DFT results

PBEsol on r2SCAN+rVV10 geometries predicts that a (100) slab in vacuum with 6 cation layers cleaved from bulk θ-Al₂O₃ (space group C2/m) (Miller indices referred to a 11.8 × 2.9 × 5.6 Å cell, 2×1 surface cell, 1 H₂O adsorbed per 33 Å² cell on each surface) (remark: not checked against measurements) has an energy relative to the bulk α (corundum, R-3c) phase and free H2O at 0 K of 160.9 meV per cation and an energy of the crystal that it was cut from relative to the bulk α (corundum, R-3c) phase of 94.7 meV per cation.